At the an optimally tuned hybrid (PBE-based) level, Cu2P4S11 (C2, #5) shows a tuned short-range Fock exchange fraction α of 32.1 % and a spatial spread of the Wannier orbital on which the hybrid functional is tuned of 1.97 Å².
According to an optimally tuned hybrid (PBE-based), ZnInAsTe (R3m) has a tuned short-range Fock exchange fraction α of 30.8 % and a spatial spread of the Wannier orbital on which the hybrid functional is tuned of 3.50 Å².
According to an optimally tuned hybrid (PBE-based), ordered Mg0.4Cd0.6S (Imm2, #44) has a tuned short-range Fock exchange fraction α of 32.0 % and a spatial spread of the Wannier orbital on which the hybrid functional is tuned of 2.53 Å².
At the an optimally tuned hybrid (PBE-based) level, RbPO3 (Immm, #71) shows a tuned short-range Fock exchange fraction α of 37.3 % and a spatial spread of the Wannier orbital on which the hybrid functional is tuned of 1.75 Å².
At the an optimally tuned hybrid (PBE-based) level, potassium thallium silver sulfide (K4TlAgS4) (I222, #23) shows a tuned short-range Fock exchange fraction α of 29.6 % and a spatial spread of the Wannier orbital on which the hybrid functional is tuned of 2.15 Å².
At the an optimally tuned hybrid (PBE-based) level, MgTe (P42/mmc) shows a tuned short-range Fock exchange fraction α of 41.6 % and a spatial spread of the Wannier orbital on which the hybrid functional is tuned of 2.81 Å².
At the an optimally tuned hybrid (PBE-based) level, cubic Cs3Sb shows a tuned short-range Fock exchange fraction α of 27.0 % and a spatial spread of the Wannier orbital on which the hybrid functional is tuned of 6.05 Å².
At the an optimally tuned hybrid (PBE-based) level, strontium copper scandium telluride (SrCuScTe3) (Cmcm, #63) shows a tuned short-range Fock exchange fraction α of 33.1 % and a spatial spread of the Wannier orbital on which the hybrid functional is tuned of 3.09 Å².
At the an optimally tuned hybrid (PBE-based) level, LuYMgSnO6 (R3, #146) shows a tuned short-range Fock exchange fraction α of 27.7 % and a spatial spread of the Wannier orbital on which the hybrid functional is tuned of 1.09 Å².
According to an optimally tuned hybrid (PBE-based), KSbTe2 (C2/c) has a tuned short-range Fock exchange fraction α of 30.4 % and a spatial spread of the Wannier orbital on which the hybrid functional is tuned of 2.98 Å².
According to an optimally tuned hybrid (PBE-based), chalcopyrite AgAlS2 has a tuned short-range Fock exchange fraction α of 32.2 % and a spatial spread of the Wannier orbital on which the hybrid functional is tuned of 2.02 Å².
At the an optimally tuned hybrid (PBE-based) level, Sn2ClF3 (P2_13, #198) shows a tuned short-range Fock exchange fraction α of 38.2 % and a spatial spread of the Wannier orbital on which the hybrid functional is tuned of 1.57 Å².
At the an optimally tuned hybrid (PBE-based) level, rhombohedral LaAlO3 (R-3c) shows a tuned short-range Fock exchange fraction α of 28.1 % and a spatial spread of the Wannier orbital on which the hybrid functional is tuned of 1.42 Å².
According to an optimally tuned hybrid (PBE-based), calcium lutetium silver telluride (CaLuAgTe3) (P2_1/m, #11) has a tuned short-range Fock exchange fraction α of 36.8 % and a spatial spread of the Wannier orbital on which the hybrid functional is tuned of 3.23 Å².
At the an optimally tuned hybrid (PBE-based) level, BiHg3SeS3Br (P6_3mc, #186) shows a tuned short-range Fock exchange fraction α of 22.9 % and a spatial spread of the Wannier orbital on which the hybrid functional is tuned of 3.78 Å².
At the an optimally tuned hybrid (PBE-based) level, Na14LaTcSi4O20 (I-4, #82) shows a tuned short-range Fock exchange fraction α of 35.8 % and a spatial spread of the Wannier orbital on which the hybrid functional is tuned of 2.15 Å².
At the an optimally tuned hybrid (PBE-based) level, Na3CdOF3 (P4/mmm, #123) shows a tuned short-range Fock exchange fraction α of 22.8 % and a spatial spread of the Wannier orbital on which the hybrid functional is tuned of 1.16 Å².